Simulation summary

monoclinic Rb2 Se4 Sm1 Y1 [P2/m]
functional: r2SCAN+rVV10
V/N: 30.7 Å³/atom

tetragonal Ge2 Ni1 Rh1 Y1 [P4/nmm]
functional: r2SCAN meta-GGA
V/N: 16.4 Å³/atom